Computed values

formula	space group	theory	remark	result	experimental value
LiIn	Fd-3m	the RPA on formation and cohesion (on PBEsol's orbitals)	from fcc In	formation energy by the RPA -0.29 eV per atom	-
Bi2Fr3Cl9	R3m	r²SCAN+rVV10	-	volume 33.1 Å³/atom	-
Tc2BiNaO6	R3	r²SCAN+rVV10	-	density 7.33 g/cm³; energy above competing phases 17 meV/atom; cohesive energy 5.06 eV/atom	-
AlCd2CsTe4	P2	the learned potential PET-MAD, at its own relaxed structure and not DFT's	-	volume in a learned potential, at its own relaxed structure 43.29 Å³ per atom; formation energy in a learned potential, at its own relaxed structures -0.742 eV per atom; energy above rivals in a learned potential, at its own relaxed structures 66 meV per atom	-
Mn2Na3Sb3O12	P1	r²SCAN+U	the magnetic order is undecided	net magnetic moment 0.10 μB/atom	-
Mn2NiO4	Fdd2	r²SCAN+U	-	largest atomic moment 3.32 μB; magnetisation 0.00 T; lead of parallel spins over the best other order -58 meV per magnetic atom	Mn2NiO4 (phase not stated): saturation moment per atom = 0.05 μB (4.2 K, cation distribution parameter y = 0.74)
CoP3	Im-3	r2SCAN	-	shear modulus 130.8 GPa; Young's modulus 307 GPa	-
VIrO4	Cc	r²SCAN+rVV10	-	net magnetic moment 0.00 μB/atom	-